First-principles data

Compound & Space group & experiment & Method & Result \\
\hline
Zr$_{5}$Hg$_{2}$Pb$_{2}$C$_{2}$N$_{2}$ & P-3m1 & - & r2SCAN & crystal density 9.58 g/cm³; cohesive energy per atom 5.60 eV/atom; density of states at the Fermi energy 0.32 per eV per atom \\
Ir$_{6}$O & P-3m1 & - & r2SCAN & crystal density 20.01 g/cm³; decomposition energy ΔE$_{d}$ (compound minus competing phases) 371 meV per atom; cohesive energy per atom 6.34 eV/atom; density of states at the Fermi energy 0.78 per eV per atom \\
Ba$_{2}$Sr$_{2}$O(O$_{2}$)$_{3}$ & P4/mmm & - & r2SCAN+rVV10 & crystal density 5.32 g/cm³; decomposition energy ΔE$_{d}$ (compound minus competing phases) 52 meV per atom; cohesive energy per atom 4.84 eV/atom \\
Cr2O3 & R-3c & density 5.245 g/cm³ (eskolaite, X-ray), cohesive energy 5.54 eV per atom (heats of formation) & r2SCAN & crystal density 5.24 g/cm³; decomposition energy ΔE$_{d}$ (compound minus competing phases) -154 meV per atom; cohesive energy per atom 5.53 eV/atom \\
BaCaTh2O6 & P-3m1 & - & r2SCAN & crystal density 7.37 g/cm³; cohesive energy per atom 6.78 eV/atom \\
Sr2PdO3 & Immm & density 6.06 g/cm³ (X-ray density, X-ray powder diffraction) & r2SCAN+rVV10 & crystal density 6.13 g/cm³; decomposition energy ΔE$_{d}$ (compound minus competing phases) -39 meV per atom; cohesive energy per atom 5.15 eV/atom \\
LuAl$_{23}$B$_{48}$ & P6/mmm & - & r2SCAN & crystal density 3.53 g/cm³; decomposition energy ΔE$_{d}$ (compound minus competing phases) 33 meV per atom; cohesive energy per atom 5.40 eV/atom; density of states at the Fermi energy 0.11 per eV per atom \\
Cs3BiSe3 & P213 & - & r2SCAN+rVV10 & crystal density 4.79 g/cm³; decomposition energy ΔE$_{d}$ (compound minus competing phases) -57 meV per atom; cohesive energy per atom 3.01 eV/atom \\
Re$_{3}$TcC$_{2}$ & Pmn2$_{1}$ & - & PBEsol & crystal density 16.64 g/cm³; decomposition energy ΔE$_{d}$ (compound minus competing phases) -4 meV per atom; density of states at the Fermi energy 0.26 per eV per atom \\
Ru$_{2}$ZrPb & Fm-3m & - & r2SCAN & crystal density 12.03 g/cm³; decomposition energy ΔE$_{d}$ (compound minus competing phases) 26 meV per atom; cohesive energy per atom 5.61 eV/atom \\
NiAlO(AsO$_{4}$) & P-1 & - & r2SCAN+U & crystal density 4.85 g/cm³ \\
Al$_{3}$NbO$_{4}$(PO$_{4}$)$_{2}$ & P2/c & - & r2SCAN & crystal density 2.85 g/cm³; decomposition energy ΔE$_{d}$ (compound minus competing phases) 50 meV per atom; cohesive energy per atom 6.11 eV/atom \\